Calculated properties

Formula	Space group	Theory	Result
Sc4TiAl3	P4/mmm	r2SCAN	interband imaginary permittivity ε″ at 0.5 eV 21; interband imaginary permittivity ε″ at 0.75 eV 25; interband imaginary permittivity ε″ at 1 eV 24; interband imaginary permittivity ε″ at 1.25 eV 24; interband imaginary permittivity ε″ at 1.5 eV 30; interband imaginary permittivity ε″ at 2 eV 23
ScZr6Zn	Amm2	r2SCAN	interband imaginary permittivity ε″ at 3 eV 16; interband imaginary permittivity ε″ at 5 eV 6.7
Ta6AlGe	Pm-3	r2SCAN	interband imaginary permittivity ε″ at 3 eV 17; interband imaginary permittivity ε″ at 5 eV 11
MgFe2B4	Immm	r2SCAN	interband imaginary permittivity ε″ at 3 eV 12; interband imaginary permittivity ε″ at 5 eV 8.3
ScNb2Ru5B2	Cmmm	r2SCAN	interband imaginary permittivity ε″ at 0.5 eV 26; interband imaginary permittivity ε″ at 0.75 eV 14; interband imaginary permittivity ε″ at 1 eV 16; interband imaginary permittivity ε″ at 1.25 eV 18; interband imaginary permittivity ε″ at 1.5 eV 22; interband imaginary permittivity ε″ at 2 eV 31
La2Rh5C3	P4/mbm	r2SCAN	interband imaginary permittivity ε″ at 3 eV 11; interband imaginary permittivity ε″ at 5 eV 8.0
CsCl-type ErAu	-	r2SCAN	interband imaginary permittivity ε″ at 3 eV 6.9; interband imaginary permittivity ε″ at 5 eV 6.5
Ti6GaSb2	P-62m	r2SCAN	interband imaginary permittivity ε″ at 3 eV 14; interband imaginary permittivity ε″ at 5 eV 7.7
Cu5AlP	P4/mmm	r2SCAN	interband imaginary permittivity ε″ at 3 eV 9.6; interband imaginary permittivity ε″ at 5 eV 7.3
MoMnCo2	Fm-3m	r2SCAN	interband imaginary permittivity ε″ at 0.5 eV 26; interband imaginary permittivity ε″ at 0.75 eV 25; interband imaginary permittivity ε″ at 1 eV 28; interband imaginary permittivity ε″ at 1.25 eV 29; interband imaginary permittivity ε″ at 1.5 eV 35; interband imaginary permittivity ε″ at 2 eV 46
BaLaNiO4	I4mm	r²SCAN+U	interband imaginary permittivity ε″ at 0.5 eV 4.2; interband imaginary permittivity ε″ at 0.75 eV 3.1; interband imaginary permittivity ε″ at 1 eV 4.3; interband imaginary permittivity ε″ at 1.25 eV 2.9; interband imaginary permittivity ε″ at 1.5 eV 3.2; interband imaginary permittivity ε″ at 2 eV 2.2
TiNbPt14	P4/mmm	r2SCAN	interband imaginary permittivity ε″ at 0.5 eV 106; interband imaginary permittivity ε″ at 0.75 eV 73; interband imaginary permittivity ε″ at 1 eV 45; interband imaginary permittivity ε″ at 1.25 eV 55; interband imaginary permittivity ε″ at 1.5 eV 66; interband imaginary permittivity ε″ at 2 eV 36
ErRhGa	Pnma	r2SCAN	interband imaginary permittivity ε″ at 3 eV 17; interband imaginary permittivity ε″ at 5 eV 7.1
Pd3Cu2Zn	P4/mmm	r2SCAN	interband imaginary permittivity ε″ at 3 eV 9.6; interband imaginary permittivity ε″ at 5 eV 5.3
Sc2CoAu	P4/mmm	r2SCAN	interband imaginary permittivity ε″ at 0.5 eV 41; interband imaginary permittivity ε″ at 0.75 eV 19; interband imaginary permittivity ε″ at 1 eV 12; interband imaginary permittivity ε″ at 1.25 eV 12; interband imaginary permittivity ε″ at 1.5 eV 11; interband imaginary permittivity ε″ at 2 eV 11
Ca2La2Pd3	R-3m	r2SCAN	interband imaginary permittivity ε″ at 0.5 eV 49; interband imaginary permittivity ε″ at 0.75 eV 49; interband imaginary permittivity ε″ at 1 eV 31; interband imaginary permittivity ε″ at 1.25 eV 19; interband imaginary permittivity ε″ at 1.5 eV 15; interband imaginary permittivity ε″ at 2 eV 12
Sr2Ag3InGa4	P-4m2	r2SCAN	interband imaginary permittivity ε″ at 3 eV 8.9; interband imaginary permittivity ε″ at 5 eV 4.5
La2Ir2Zn	C2/c	r2SCAN	interband imaginary permittivity ε″ at 3 eV 18; interband imaginary permittivity ε″ at 5 eV 8.6
zirconium digermanide	Fddd	r2SCAN	interband imaginary permittivity ε″ at 3 eV 20; interband imaginary permittivity ε″ at 5 eV 12
monoclinic Mg4Zn7	-	r2SCAN	interband imaginary permittivity ε″ at 0.5 eV 160; interband imaginary permittivity ε″ at 0.75 eV 113; interband imaginary permittivity ε″ at 1 eV 90; interband imaginary permittivity ε″ at 1.25 eV 72; interband imaginary permittivity ε″ at 1.5 eV 58; interband imaginary permittivity ε″ at 2 eV 34
YRh3Ge2	P6/mmm	r2SCAN	interband imaginary permittivity ε″ at 0.5 eV 30; interband imaginary permittivity ε″ at 0.75 eV 33; interband imaginary permittivity ε″ at 1 eV 38; interband imaginary permittivity ε″ at 1.25 eV 25; interband imaginary permittivity ε″ at 1.5 eV 17; interband imaginary permittivity ε″ at 2 eV 20
RhPd3B2	C2/m	r2SCAN	interband imaginary permittivity ε″ at 0.5 eV 36; interband imaginary permittivity ε″ at 0.75 eV 27; interband imaginary permittivity ε″ at 1 eV 28; interband imaginary permittivity ε″ at 1.25 eV 36; interband imaginary permittivity ε″ at 1.5 eV 21; interband imaginary permittivity ε″ at 2 eV 17
Mg2CuZn	Cmcm	r2SCAN	interband imaginary permittivity ε″ at 0.5 eV 58; interband imaginary permittivity ε″ at 0.75 eV 48; interband imaginary permittivity ε″ at 1 eV 66; interband imaginary permittivity ε″ at 1.25 eV 71; interband imaginary permittivity ε″ at 1.5 eV 46; interband imaginary permittivity ε″ at 2 eV 23
Hf2AlSi	Amm2	r2SCAN	interband imaginary permittivity ε″ at 3 eV 14; interband imaginary permittivity ε″ at 5 eV 11
Y2TiNi3Ge4	P-4m2	r2SCAN	interband imaginary permittivity ε″ at 0.5 eV 34; interband imaginary permittivity ε″ at 0.75 eV 32; interband imaginary permittivity ε″ at 1 eV 27; interband imaginary permittivity ε″ at 1.25 eV 29; interband imaginary permittivity ε″ at 1.5 eV 30; interband imaginary permittivity ε″ at 2 eV 17
La2Pd9Al	Cmmm	r2SCAN	interband imaginary permittivity ε″ at 3 eV 12; interband imaginary permittivity ε″ at 5 eV 7.0
ScZr2N3	Immm	r2SCAN	interband imaginary permittivity ε″ at 3 eV 1.2; interband imaginary permittivity ε″ at 5 eV 6.0
Au3In2Ga2	C2/m	r2SCAN	interband imaginary permittivity ε″ at 3 eV 11; interband imaginary permittivity ε″ at 5 eV 3.5
SrCaAu2Bi2	P-3m1	r²SCAN+rVV10	interband imaginary permittivity ε″ at 3 eV 12; interband imaginary permittivity ε″ at 5 eV 6.3
Nb4SiC2S	P-6m2	r2SCAN	interband imaginary permittivity ε″ at 3 eV 12; interband imaginary permittivity ε″ at 5 eV 9.8
Y4Pd15In	P4/mmm	r2SCAN	interband imaginary permittivity ε″ at 0.5 eV 59; interband imaginary permittivity ε″ at 0.75 eV 23; interband imaginary permittivity ε″ at 1 eV 15; interband imaginary permittivity ε″ at 1.25 eV 12; interband imaginary permittivity ε″ at 1.5 eV 13; interband imaginary permittivity ε″ at 2 eV 19
Th3Ir2Ge4	C2/m	r2SCAN	interband imaginary permittivity ε″ at 0.5 eV 45; interband imaginary permittivity ε″ at 0.75 eV 43; interband imaginary permittivity ε″ at 1 eV 36; interband imaginary permittivity ε″ at 1.25 eV 23; interband imaginary permittivity ε″ at 1.5 eV 20; interband imaginary permittivity ε″ at 2 eV 17